Simulation summary

Formula; Symmetry; System; Theory; Remark; Result
GaAl4P5; Imm2; -0.5% uniaxial strain along [010]; r2SCAN; -; "lattice constant a 3.872 Å; lattice constant b 19.26 Å; lattice constant c 5.485 Å; density 2.700 g/cm³; mean distance to the nearest neighbour 2.366 Å; shortest distance from Ga to its first shell of neighbours 2.365 Å"
WVO4; Cmmm; +2.4% uniaxial strain along [100]; PBE; -; volume 11.0 Å³ per atom
monoclinic GeSi5; P2/m, #10; -; GFN1-xTB (tight binding); without LO-TO splitting; highest zone-center phonon 446 cm⁻¹
MnFeNi; P3m1; +3.6% shear strain between [0001] and [1-100]; PBEsol; -; "mean distance to the nearest neighbour 2.363 Å; shortest distance from Fe to its first shell of neighbours 2.327 Å; longest distance from Fe to its first shell of neighbours 2.523 Å"